[DFT-LDA] tetragonal HfTaC2 (No. 123), phosphorus on the carbon site (PC) (next to 2 Hf and 4 Ta), 1 of 16 replaced: electronic DOS in a window of about ±0.4 eV centered on the Fermi energy = 0.250 states/eV per atom
[r2SCAN meta-GGA] orthorhombic MgIn2Sn (No. 65) (remark: doubtful): electronic DOS in a window of about ±0.4 eV centered on the Fermi energy = 0.389 states/eV per atom
[GFN1-xTB (tight binding)] trigonal NbW2MoSe8 (No. 156): electronic DOS in a window of about ±0.4 eV centered on the Fermi energy = 0.297 states/eV per atom
[AM05] trigonal Ta3NbSi4C8 (No. 156), antimony on the silicon site (SbSi) (site 4 of 4), 25% Sb doping: electronic DOS in a window of about ±0.4 eV centered on the Fermi energy = 0.265 states/eV per atom